compound  space group  method  result
SnMg2LaN  P4/mmm, no. 123  r2SCAN  ε_2^inter(0.5 eV) 16; ε_2^inter(0.75 eV) 11; ε_2^inter(1 eV) 11; ε_2^inter(1.25 eV) 12; ε_2^inter(1.5 eV) 13; ε_2^inter(2 eV) 14
MnB4  Pnnm  r2SCAN  free-carrier plasma frequency 2.52 eV; root mean square (RMS) electron velocity on the Fermi surface 5.66 ×10⁵ m/s; resistivity–mean free path product (ρλ) 46.2 ×10⁻¹⁶ Ω m²; lowest plasma frequency ω_p 1.52 eV; maximum plasma energy ħω_p 3.06 eV; ρλ product along the best axis 32.2 ×10⁻¹⁶ Ω m²
PdPS4  P-1  r2SCAN+rVV10  ⟨q_Bader⟩(Pd) 0.47 e; ⟨q_Bader⟩(P) 1.67 e; ⟨q_Bader⟩(S) -0.53 e
Au3LaCa  Cmcm, no. 63  r2SCAN  average Bader volume per Ca atom 14.3 Å³; average Bader volume per La atom 22.2 Å³; average Bader volume per Au atom 29.1 Å³
CePb2Cl8  C2/m, no. 12  HSE06  calculated lowest direct bandgap 2.49 eV; calculated E_gap with SO coupling 2.34 eV; calculated SOC-corrected minimum direct gap 2.38 eV
Li2SbAsS4  Imma, no. 74  r2SCAN shifted to the HSE06 gap  refractive index at 589 nm for light polarized along a 4.34; n (E ∥ b, λ = 589 nm) 4.24; n_c(589 nm) 4.29
PtRu2W  P4/mmm, no. 123  r2SCAN  ε_2^inter(3 eV) 31; ε_2^inter(5 eV) 10
Y3Te4  C2/m, no. 12  r2SCAN+rVV10  ε_2^inter(0.5 eV) 1.3; ε_2^inter(0.75 eV) 2.7; ε_2^inter(1 eV) 2.5; ε_2^inter(1.25 eV) 0.80; ε_2^inter(1.5 eV) 0.57; ε_2^inter(2 eV) 1.0
Rh5MgSc4  P4/mmm, no. 123  r2SCAN  volume 16.2 A^3/atom
LuCmTe3  Cmcm, no. 63  r2SCAN+rVV10 shifted to the HSE06 gap  refractive index n (λ → ∞) 3.18; high-frequency dielectric constant ε_∞ 10.1; refractive index at a wavelength of 589 nm 3.61; long-wavelength birefringence 0.134; birefringence at 589 nm 0.099; threshold energy for direct absorption of 1 per micrometer 1.37 eV
PbAu5K3  Imma, no. 74  r2SCAN  stiffness matrix element C44 26.2 GPa; stiffness matrix element C55 20.0 GPa; stiffness matrix element C66 12.2 GPa
Y6As5Se  C2/m, no. 12  r2SCAN  mean energy of the filled selenium 4p states measured from the Fermi level -4.54 eV
NaCaYH6  P-6  r2SCAN  Pugh's ratio B/G 1.30; longitudinal elastic wave velocity (v_l) 6.21 km s⁻¹; shear sound velocity 3.83 km s⁻¹; mean sound velocity v_m 4.22 km s⁻¹; characteristic Debye temperature Θ 560 K; κ_min 1.5 W/mK
SnSbO2Br  Cmcm, no. 63  r2SCAN shifted to the HSE06 gap  refractive index at 589 nm for light polarized along a 2.64; n (E ∥ b, λ = 589 nm) 2.52; n_c(589 nm) 2.67
MnCl2F  C2/m, no. 12  r2SCAN+U  net magnetic moment μ 0.00 μB per atom
Ag3BSe4  Pmn21, no. 31  r2SCAN  Ag 4d PDOS at E_F (states/eV/Ag atom) 0.37; B 2p PDOS at E_F (states/eV/B atom) 0.048; Se 4p PDOS at E_F (states/eV/Se atom) 1.10
Ba3SeO6  R-3, no. 148  r2SCAN with spin–orbit coupling  valence-band spin splitting 0.00 meV; α (VB spin splitting) 0.00 eV Å; conduction-band spin splitting 0.00 meV; coefficient α of the linear-in-k spin splitting in the conduction band 0.00 eV Å
La2Ni4CuSb3  P-4m2  r2SCAN  volume 19.1 A^3/atom
Rh4TiY2P3  P-4m2, no. 115  r2SCAN  free-carrier plasma frequency 2.06 eV; root mean square (RMS) electron velocity on the Fermi surface 2.30 ×10⁵ m/s; resistivity–mean free path product (ρλ) 28.5 ×10⁻¹⁶ Ω m²; lowest plasma frequency ω_p 2.03 eV; maximum plasma energy ħω_p 2.07 eV; ρλ product along the best axis 27.9 ×10⁻¹⁶ Ω m²
MnHoSi  Pnma, no. 62  r2SCAN  Ho 5d PDOS at E_F (states/eV/Ho atom) 0.99; Mn 3d PDOS at E_F (states/eV/Mn atom) 0.83; Si 3p PDOS at E_F (states/eV/Si atom) 0.15
MnCdRbBr5  C2/c, no. 15  r2SCAN+U+rVV10  average Bader volume per Rb atom 28.9 Å³; average Bader volume per Cd atom 17.4 Å³; average Bader volume per Mn atom 15.2 Å³; average Bader volume per Br atom 40.1 Å³
O3-type potassium chromite  -  r2SCAN+U  conduction-band effective mass parallel to the ab plane 2.7 m_e; electron effective mass along c 7.7 m_e
Ga2Zn5Y  Immm, no. 71  r2SCAN  absorption cross section per unit volume of a small sphere in water from 400 to 700 nm 10 μm²/μm³; absorption cross section per unit volume of a small sphere in water from 700 to 1350 nm 4.1 μm²/μm³
CoErC  P42/mmc, no. 131  r2SCAN  nearest-neighbour Co–C distance 1.81 Å; nearest-neighbour Er–C distance 2.48 Å
H6O2HfF6  P-3m1, no. 164  r2SCAN+rVV10 shifted to the HSE06 gap  threshold energy for direct absorption of 1 per micrometer 9.78 eV; calculated onset–gap separation (E_onset − E_gap) 0.36 eV; threshold energy for direct absorption of 10 per micrometer 10.23 eV; 589 nm absorption coefficient due to k-conserving transitions 0.00 per μm; ideal PCE at 0.5 μm absorber thickness (direct transitions only) 0.0 %
Ir3Nb2Zr3  P63/mcm, no. 193  r2SCAN  average Bader volume per Zr atom 15.7 Å³; average Bader volume per Nb atom 13.5 Å³; average Bader volume per Ir atom 24.5 Å³
Yb2KRbP2  P4mm, no. 99  r2SCAN+rVV10  ytterbium 4f band centre (filled states only, valence band top at zero) -0.08 eV; number of electrons in occupied 3p states per P atom 4.2; phosphorus 3p band centre (filled states only, valence band top at zero) -2.70 eV
C10H22Cl2CuN2  C2, no. 5  r2SCAN+rVV10 shifted to the HSE06 gap  refractive index at 589 nm in a direction 4° from the a axis 1.64; refractive index n for 589 nm light polarised almost normal to the a–b plane 1.74; n (E ∥ b, λ = 589 nm) 1.75
MoPd3Cu2  P4/mmm  r2SCAN  volume 13.8 A^3/atom
ZnScSi  P63/mmc, no. 194  r2SCAN  resistivity–mean free path product along the worst axis 17.7 ×10⁻¹⁶ Ω m²
FeCo3P4  Pm  r2SCAN  iron site moment 0.04 Bohr magnetons
EuLiH3  Pm-3m, no. 221  r2SCAN+U  average europium spin moment with its induced spin polarisation included 7 Bohr magnetons